| compound | symmetry | system | functional | remark | result |
|---|---|---|---|---|---|
| AuPt$_{8}$ | Immm | - | PET-OMAD-S (machine-learned potential) | - | formation enthalpy 0.0 eV atom⁻¹ |
| Ga$_{2}$Cu$_{4}$LaCa$_{2}$ | C2/m | - | DFT-PBEsol | - | density of states N(E) averaged over approximately E$_{F}$ ± 0.4 eV 0.593 states/eV per atom |
| ZnCu$_{4}$Zr | F$\bar{4}$3m | point defect V$_{\mathrm{Zn}}^{0}$, relative to the pure elements, supercell of 24 atoms | DFT (LDA) | doubtful: it includes the strain energy of another functional's geometry | E$_{form}$ 2.1 eV |
| Ta3W2Mo2P7 | P3m1 | neutral P vacancy (site 1 of 7), 42-atom cell, from the pure elements | DFT-PBEsol | - | E$_{form}$ 3.5 eV |
| Fe$_{2}$Cu$_{2}$Sr$_{3}$As$_{4}$ | P$\bar{3}$m1 | point defect As$_{\mathrm{Fe}}^{0}$, 33 atoms per supercell | r²SCAN+rVV10 | - | density of states N(E) averaged over approximately E$_{F}$ ± 0.4 eV 0.305 states/eV per atom; spin polarization near E$_{F}$ -21.10 %; net spin magnetization integrated over the cell 16.25 μB; largest single-site spin moment (m$_{max}$) 3.191 μB |
| W$_{3}$TaS$_{2}$Se$_{6}$ | P$\bar{6}$m2 | point defect Sb$_{\mathrm{Se}}$ (site 2 of 3), doped with 16.7% antimony | LDA+SOC | - | density of states N(E) averaged over approximately E$_{F}$ ± 0.4 eV 0.362 states/eV per atom |
| CrBaSeO$_{6}$ | C2 | point defect Ba$_{\mathrm{i}}^{0}$, relative to the pure elements, supercell of 27 atoms | DFT (LDA) | doubtful: it includes the strain energy of another functional's geometry | E$_{form}$ -1.9 eV |
| In$_{4}$AgMg$_{5}$ | P4/mmm | point defect V$_{\mathrm{Ag}}^{0}$, relative to the pure elements, supercell of 40 atoms | DFT (LDA) | doubtful: it includes the strain energy of another functional's geometry | E$_{form}$ 0.7 eV |
| Hf$_{4}$SnC$_{2}$Bi | P$\bar{6}$m2 | point defect Bi$_{\mathrm{Sn}}^{0}$, 32 atoms per supercell | DFT-HSE06 | - | density of states N(E) averaged over approximately E$_{F}$ ± 0.4 eV 0.342 states/eV per atom |
| CdHg2Se3 | Cc | - | optPBE-vdW | - | formation enthalpy -0.3 eV atom⁻¹ |
| Mg2PdGa3 | P63/mmc | (10-10) surface, 9.0 Å film | r²SCAN+D3(BJ) | - | work function Φ 3.9 eV |
| GaPdRhMg | F$\bar{4}$3m | point defect V$_{\mathrm{Pd}}^{0}$, relative to the pure elements, supercell of 32 atoms | DFT-PBEsol | - | E$_{form}$ 1.4 eV |
| Ge5Si | P21/m | - | DFT-PBEsol | - | volume 22 A^3/atom |
| V2O5 | P21/c | N substituting for O (site 3 of 3), 10% N | vdW-DF2 | - | net spin magnetization integrated over the cell 1 μB; largest single-site spin moment (m$_{max}$) 0.734 μB |
| NbRu2Al | Fm-3m | Mo substituting for Ru, 1 in 16 | DFT-PBEsol | - | energy of substitution 1.7 eV |
| phi-AgIn2 | I4/mcm | (100) surface, 13.6 Å film | DFT-PBEsol | - | work function Φ 4.1 eV |